Computed values

## RaMgSi [P4/nmm]
r2SCAN results
plasma frequency: 1.14 eV
rms Fermi velocity: 4.05 ×10⁵ m/s
resistivity times mean free path: 167 ×10⁻¹⁶ Ω m²
lowest plasma frequency: 0.73 eV
highest plasma frequency: 1.29 eV
resistivity times mean free path along best axis: 139 ×10⁻¹⁶ Ω m²

## MgCu3Al2 intermetallic [P4/mmm]
r2SCAN results
plasma frequency: 6.84 eV
rms Fermi velocity: 10.2 ×10⁵ m/s
resistivity times mean free path: 11.4 ×10⁻¹⁶ Ω m²
lowest plasma frequency: 6.57 eV
highest plasma frequency: 6.97 eV
resistivity times mean free path along best axis: 10.9 ×10⁻¹⁶ Ω m²

## zirconium indium sulfide (Zr3InS) [Cmcm]
r2SCAN results
plasma frequency: 3.05 eV
rms Fermi velocity: 3.60 ×10⁵ m/s
resistivity times mean free path: 20.3 ×10⁻¹⁶ Ω m²
lowest plasma frequency: 2.32 eV
highest plasma frequency: 4.13 eV
resistivity times mean free path along best axis: 12.2 ×10⁻¹⁶ Ω m²

## silver telluride (Ag5Te4) [P-1]
r2SCAN results
plasma frequency: 2.53 eV
rms Fermi velocity: 4.47 ×10⁵ m/s
resistivity times mean free path: 36.3 ×10⁻¹⁶ Ω m²
lowest plasma frequency: 1.97 eV
highest plasma frequency: 2.98 eV
resistivity times mean free path along best axis: 26.4 ×10⁻¹⁶ Ω m²

## strontium platinum copper arsenide (Sr2Pt4CuAs3) [P-4m2]
r2SCAN results
plasma frequency: 4.18 eV
rms Fermi velocity: 5.62 ×10⁵ m/s
resistivity times mean free path: 16.2 ×10⁻¹⁶ Ω m²
lowest plasma frequency: 3.34 eV
highest plasma frequency: 4.55 eV
resistivity times mean free path along best axis: 13.5 ×10⁻¹⁶ Ω m²

## Ti2IrAl [F-43m]
r2SCAN results
plasma frequency: 2.75 eV
rms Fermi velocity: 2.80 ×10⁵ m/s
resistivity times mean free path: 19.7 ×10⁻¹⁶ Ω m²
spin polarisation of current: 100 %

## Sr2Au3Ga intermetallic [Fmmm]
r2SCAN results
plasma frequency: 4.24 eV
rms Fermi velocity: 5.29 ×10⁵ m/s
resistivity times mean free path: 17.4 ×10⁻¹⁶ Ω m²
lowest plasma frequency: 3.32 eV
highest plasma frequency: 4.83 eV
resistivity times mean free path along best axis: 13.9 ×10⁻¹⁶ Ω m²

## lanthanum platinum indium silicide (La2Pt4InSi3) [P-4m2]
r2SCAN results
plasma frequency: 4.28 eV
rms Fermi velocity: 5.21 ×10⁵ m/s
resistivity times mean free path: 14.8 ×10⁻¹⁶ Ω m²
lowest plasma frequency: 2.19 eV
highest plasma frequency: 5.01 eV
resistivity times mean free path along best axis: 10.8 ×10⁻¹⁶ Ω m²

## calcium ruthenium silicide (CaRuSi2) [P2_1/m]
r2SCAN results
plasma frequency: 3.81 eV
rms Fermi velocity: 5.18 ×10⁵ m/s
resistivity times mean free path: 18.6 ×10⁻¹⁶ Ω m²
lowest plasma frequency: 2.85 eV
highest plasma frequency: 4.43 eV
resistivity times mean free path along best axis: 14.6 ×10⁻¹⁶ Ω m²

## LaYPdGa intermetallic [Amm2]
r2SCAN results
plasma frequency: 2.89 eV
rms Fermi velocity: 3.49 ×10⁵ m/s
resistivity times mean free path: 21.8 ×10⁻¹⁶ Ω m²
lowest plasma frequency: 2.20 eV
highest plasma frequency: 3.62 eV
resistivity times mean free path along best axis: 15.5 ×10⁻¹⁶ Ω m²

## TiNb5Sn2 intermetallic [P-4m2]
r2SCAN results
plasma frequency: 2.66 eV
rms Fermi velocity: 1.98 ×10⁵ m/s
resistivity times mean free path: 15.3 ×10⁻¹⁶ Ω m²
lowest plasma frequency: 2.43 eV
highest plasma frequency: 3.07 eV
resistivity times mean free path along best axis: 12.2 ×10⁻¹⁶ Ω m²

## Ba2Au2In [C2/c]
r2SCAN results
plasma frequency: 2.72 eV
rms Fermi velocity: 3.76 ×10⁵ m/s
resistivity times mean free path: 26.8 ×10⁻¹⁶ Ω m²
lowest plasma frequency: 2.45 eV
highest plasma frequency: 3.01 eV
resistivity times mean free path along best axis: 22.6 ×10⁻¹⁶ Ω m²

## Sc5IrPd4 intermetallic [P4/mmm]
r2SCAN results
plasma frequency: 5.31 eV
rms Fermi velocity: 5.85 ×10⁵ m/s
resistivity times mean free path: 10.7 ×10⁻¹⁶ Ω m²
lowest plasma frequency: 4.61 eV
highest plasma frequency: 5.63 eV
resistivity times mean free path along best axis: 9.60 ×10⁻¹⁶ Ω m²

## ZrPdPtIn intermetallic [F-43m]
r2SCAN results
plasma frequency: 4.67 eV
rms Fermi velocity: 5.09 ×10⁵ m/s
resistivity times mean free path: 12.0 ×10⁻¹⁶ Ω m²

## Y4Ni3Ga intermetallic [Pmm2]
r2SCAN results
plasma frequency: 3.03 eV
rms Fermi velocity: 3.55 ×10⁵ m/s
resistivity times mean free path: 20.4 ×10⁻¹⁶ Ω m²
lowest plasma frequency: 1.67 eV
highest plasma frequency: 3.79 eV
resistivity times mean free path along best axis: 13.1 ×10⁻¹⁶ Ω m²

## calcium lanthanum antimonide (CaLa3Sb4) [Pm-3m]
r²SCAN+rVV10 results
plasma frequency: 2.64 eV
rms Fermi velocity: 3.83 ×10⁵ m/s
resistivity times mean free path: 28.4 ×10⁻¹⁶ Ω m²